Simulation summary

Q: What does r2SCAN+rVV10//rev-vdW-DF2 give for the reaction Hf(NH3)Cl3* → Hf(NH3)Cl2* + Cl* on Hf/N-terminated HfN(100) (remark: the same calculation in rev-vdW-DF2 missed its lab check)?
A: The reaction barrier measured from the adsorbed reactant is 0.39 eV.

Q: What does optB88-vdW//rev-vdW-DF2 give for the surface reaction CH3OH_ads → CH2OH_ads + H_ads on Rh(211) with 5.6 × 10¹⁴ cm⁻² of preadsorbed Cl (simulation cell of 1.07 nm² in the surface plane) (remark: the same calculation in rev-vdW-DF2 missed its lab check on clean surfaces' barriers; the barrier may be too high, as the path starts above the reactants' lowest state)?
A: The reaction barrier measured from the adsorbed reactant is 0.91 eV, the activation energy of the reverse reaction from the separately adsorbed products is 0.61 eV and the transition-state energy relative to that on the clean surface, both referenced to the gas phase is 0.35 eV.

Q: What does RPBE//rev-vdW-DF2 give for the reaction CH2N* → HCN* + H* on Al-terminated D023-ZrAl3(110)?
A: The reaction barrier measured from the adsorbed reactant is 1.38 eV.

Task: estimate the RPBE//rev-vdW-DF2 result for the reaction Ru(dmbd)(CO)3* → Ru(dmbd)(CO)2* + CO* on Al-terminated RuAl(100) precovered with 4.3 C2H5 per nm² (1.61 nm² cell, dmbd: 2,3-dimethylbutadiene) (remark: the saddle has no imaginary mode on a rigid slab; the reactant is unbound in this method, so this means little).
Answer: reaction barrier measured from the adsorbed reactant 3.13 eV

Task: estimate the RPBE//rev-vdW-DF2 result for Si2Cl6(ad) → SiCl2SiCl3(ad) + Cl(ad) on Ni-terminated δ-Ni2Si(100) (axis lengths b < a < c) with Ni precoverage 22.9 nm⁻² (simulation cell of 1.05 nm² in the surface plane) (remark: the saddle is mainly another motion than the bond's breaking; the reactant is unbound in this method, so this means little).
Answer: reaction barrier measured from the adsorbed reactant 0.10 eV

Q: What does r2SCAN+rVV10//rev-vdW-DF2 give for the reaction AlH(iPr-amd)* → AlH* + iPr-amd* on Al/Cu-terminated η2-CuAl(001) (axes b < c < a) (iPr-amd: N,N'-diisopropylacetamidinate) (remark: the same calculation in rev-vdW-DF2 missed its lab check; the barrier may be far too high, as the path may not begin at the reactant's lowest pose)?
A: The reaction barrier measured from the adsorbed reactant is 1.09 eV.

Task: estimate the r2SCAN+rVV10//rev-vdW-DF2 result for the reaction Ru(CH2CHCHCH2)(PhEt)* → Ru(CH2CHCHCH)(PhEt)* + H* on Ru(0001) precovered with 7.5 H per nm² (1.59 nm² cell, PhEt: ethylbenzene) (remark: the same calculation in rev-vdW-DF2 missed its lab check on clean surfaces' barriers; a bond is so stretched that an adsorbate may be little more than its pieces; the barrier may be far too high, as the path may not begin at the reactant's lowest pose).
Answer: reaction barrier measured from the adsorbed reactant 0.75 eV

Task: estimate the RPBE//rev-vdW-DF2 result for bond scission Si3H8* → SiH3SiH2SiH2* + H* on Ru/Si-terminated CsCl-structure RuSi(110) bearing 2.1 coadsorbed trimethylenemethane per nm² (0.97 nm² cell, tmm: trimethylenemethane) (remark: an adsorbate has partly split; it may split as it lands).
Answer: reaction barrier measured from the adsorbed reactant 1.31 eV